formula & case & functional & average B–O(carboxyl) bond length [Å] & d$_{av}$(B–N_amine) [Å] & average boron–hydroxide bond distance [Å] & number of H-bonds donated by the solute to the outer waters & no. of H-bonds accepted from outer H₂O \\
\hline
[B(C$_{2}$H$_{4}$NO$_{2}$)(OH)$_{2}$](aq) & tetrahedral, singlet, ligand bound by 1 amine N and 1 carboxyl O; ligand, in any protonation state: glycinate & B3LYP-D4/C-PCM with 12 explicit outer waters & 1.521 & 1.616 & 1.435 & 3 & 5 \\